We ran PET-OMat-S (machine-learned potential) on CaSnS3 [R3m, #160] and found that its lowest zone-center optical phonon frequency (negative if imaginary) is 55.21 cm^-1.
When Ba2NdIn [Fm-3m, #225] is calculated with MACE-MPA-0 (machine-learned potential), the lowest zone-center optical phonon frequency (negative if imaginary) is 32.09 cm^-1.
When columbite titanium dioxide (+1.6% uniaxial deformation along [001]) is calculated with Buckingham (force field), the lowest zone-center optical phonon frequency (negative if imaginary) is 228.9 cm^-1.
When MoCrO6 [Pm, #6] is calculated with PET-OMAD-S+D3(BJ) (machine-learned potential), the lowest zone-center optical phonon frequency (negative if imaginary) is 63.74 cm^-1.
We ran GGA-PBE on In4Al4P4Sb3As [R3m] and found that its lowest zone-center optical phonon frequency (negative if imaginary) is 46.70 cm^-1.
When NbW2Al [Fm-3m, #225] is calculated with GGA-PBE, the lowest zone-center optical phonon frequency (negative if imaginary) is 94.30 cm^-1.
We ran GGA-PBEsol on AlGa2P3 [I-4m2, #119] ((001)-plane biaxial strain: +1%) and found that its lowest zone-center optical phonon frequency (negative if imaginary) is 98.12 cm^-1, its ε∞ (isotropic average) is 9.889 and its zero-frequency electronic refractive index (directional average) is 3.145.
When CdGeNAs [P3m1, #156] (fixed CdGeNSb cell) is calculated with PET-OMat-S (machine-learned potential), the lowest zone-center optical phonon frequency (negative if imaginary) is 68.25 cm^-1.